Simulation summary

Br6 Sn1 Zn1, two-dimensional crystal, constrained to the ZnGeBr6 lattice by HSE06@PBE -> E_vac − E_CBM 4.60 eV
In1 Se1, two-dimensional crystal by LDA -> E_vac − E_CBM 4.89 eV